Within DFT (LDA), Ga$_6$Y (101) [P4/nbm] (11.6 Å thick film) (remark: doubtful: it includes the strain energy of another functional's geometry) is found to have a surface energy γ of 1.11 J m-2.

Within HSEsol, a substitutional Be impurity at the Ge site (BeGe) in alpha-GeSe [Pnma] (1-in-16 replacement) is found to have a calculated maximum bandgap in the neighbourhood of the Fermi energy of 1.438 eV and a calculated occupied-unoccupied gap of 1.438 eV. Experiment gives undoped GeSe (orthorhombic, Pnma) a band gap of 1.1 eV (indirect).

A neutral vacant Pd site (VPd) (site 5 of 6) in In$_4$CuPd$_{15}$ [P4/mmm] (40-site supercell) was studied in DFT-PBEsol, where its electronic DOS in a window of about ±0.4 eV centered on the Fermi energy equals 0.778 states/eV per atom.

A substitutional Be impurity at the Si site (BeSi) in β-MoSi$_2$ [P6$_2$22] (1-in-18 replacement) was studied in DFT-r2SCAN, where its lattice parameter a equals 4.600 angstrom, its c-axis length equals 6.488 angstrom, its mean distance between the dopant and its 10 nearest neighbours equals 2.573 angstrom and its ΔV/V (per-atom volumes) equals -0.675 %.

Cl substituting for Te (site 5 of 5) in Sn4Ge2STe5 [P3m1] (1 in 20) was studied in DFT-HSE06, where its calculated maximum bandgap in the neighbourhood of the Fermi energy equals 0.277 eV and its calculated occupied-unoccupied gap equals 0.000 eV.

A substitutional Ga impurity at the Ge site (GaGe) in GeSi$_{11}$ [C222] (1-in-4 replacement) was studied in DFT-HSE06, where its calculated maximum bandgap in the neighbourhood of the Fermi energy equals 1.008 eV and its calculated occupied-unoccupied gap equals 0.000 eV.

A (110)-oriented slab of AgAu$_8$Pd$_2$ (ca. 8 Å thick, in the ordered crystal's own setting, outermost Au sites occupied by Ni) was studied in DFT-PBEsol, where its magnetization M equals 0.04 μB per atom.

Mg2Pd3Sn2 [R3m] was studied in DFT-PBEsol, where its lowest optical phonon frequency at Γ (imaginary shown as negative) equals 64.06 cm-1.